Calculated properties

At the PBE+D3(BJ) level, orthorhombic SnSiGe2O8 (Immm) (remark: doubtful: it includes the strain energy of another functional's geometry) shows a SnGeO4–SiGeO4 mixing energy (Cmmm endmembers as reference) of 33.59 meV/atom.